DFT-r2SCAN gives Tl<sub>3</sub>Zn<sub>2</sub>PdF<sub>9</sub> [P-3m1] an atomic volume of 14.6 Å³ per atom. DFT-r2SCAN predicts that Ba<sub>8</sub>Si<sub>6</sub>Bi [Pbcn] has a formation energy of -0.64 eV/atom. r²SCAN+U predicts that BaCr(AsO<sub>4</sub>)<sub>2</sub> [C2/m] has a m<sub>e</sub>* of 3.40 mₑ. DFT-r2SCAN gives SrIrIn<sub>4</sub> [Pmma] a K<sub>0</sub> of 66 GPa. r²SCAN+rVV10 gives KUS3 [Pm-3m] an atomic volume of 27.6 Å³ per atom. DFT-r2SCAN predicts that La<sub>3</sub>ON<sub>2</sub> [Immm] has a n(N 2p) per atom summed over filled states of 4.0 and a band center ε_2p − E<sub>F</sub> of occupied N states of -2.68 eV. DFT-r2SCAN predicts that Ru<sub>2</sub>NbSi [P4/mmm] has a n(Ru 4d) per atom summed over filled states of 7.4, a band center ε_4d − E<sub>F</sub> of occupied Ru states of -3.04 eV, a n(Nb 4d) per atom summed over filled states of 4.0, a band center ε_4d − E<sub>F</sub> of occupied Nb states of -2.74 eV, a n(Si 3p) per atom summed over filled states of 2.6 and a band center ε_3p − E<sub>F</sub> of occupied Si states of -4.94 eV. r²SCAN shifted to the HSE06 gap predicts that AgCd<sub>2</sub>TeO<sub>6</sub> [P1] has a n(589 nm) at 13° from the b axis of 1.60, a refractive index n at 23° from [100] (λ = 589 nm) of 1.94 and a n (λ = 589 nm, E at 31° to c) of 2.04. r²SCAN+rVV10 predicts that GeSiS3 [P21/c] has a Pugh's ratio B/G of 1.51, a longitudinal acoustic velocity of 3.72 km/s, a speed of sound (transverse waves) of 2.21 km/s, an average sound velocity of 2.44 km/s, a Debye temperature (Θ<sub>D</sub>) of 255 K and a lower limit of lattice thermal conductivity of 0.56 W m-1 K-1. DFT-r2SCAN predicts that CeFeRhSi2 [I-4m2] has a mean Bader effective charge Q<sub>B</sub> of Ce of 1.54 e, a mean Bader effective charge Q<sub>B</sub> of Fe of -0.15 e, a mean Bader effective charge Q<sub>B</sub> of Rh of -1.26 e and a mean Bader effective charge Q<sub>B</sub> of Si of -0.07 e. DFT-r2SCAN predicts that NbW<sub>6</sub>Mo<sub>3</sub> [P2<sub>1</sub>/m] has a PDOS(E<sub>F</sub>) of niobium 4d orbitals per eV per atom of Nb of 0.35, a PDOS(E<sub>F</sub>) of tungsten 5d orbitals per eV per atom of W of 0.32 and a PDOS(E<sub>F</sub>) of molybdenum 4d orbitals per eV per atom of Mo of 0.36. DFT-r2SCAN gives La<sub>3</sub>BiO<sub>7</sub> [Cmcm] a m<sub>e</sub>* of 0.76 mₑ.